formula & symmetry & functional & remark & result \\
\hline
TaFeCoAl & F4̄3m & r²SCAN & - & interband ε_2 at 0.5 eV 11; interband ε_2 at 0.75 eV 12; interband ε_2 at 1 eV 14; interband ε_2 at 1.25 eV 16; interband ε_2 at 1.5 eV 18; interband ε_2 at 2 eV 16 \\
InVF₆ & R3̄ & r2SCAN+U & - & pressure derivative of the band gap -6.1 meV/GPa; calculated band gap volume deformation potential 0.13 eV; calculated hydrostatic deformation potential of the lowest direct gap (dE/d ln V) 0.51 eV; volume dependence of the magnetic moment, ∂ln m/∂ln V -0.01; bulk modulus 20.7 GPa \\
Ca₃YIn₄ & P4/mmm & r²SCAN & - & reflectivity at 450 nm 60 %; reflectivity at 550 nm 63 %; reflectivity at 633 nm 59 %; reflectivity at 650 nm 59 % \\
La3Cu4As4O2 & I4/mmm & r²SCAN & metallic, and in good metals electrons carry most of the heat & bulk-to-shear modulus ratio 2.10; longitudinal wave velocity 4.53 km s⁻¹; transverse acoustic velocity 2.44 km s⁻¹; average sound velocity 2.73 km s⁻¹; Θ_D 309 K; amorphous limit of the lattice thermal conductivity 0.76 W m-1 K-1 \\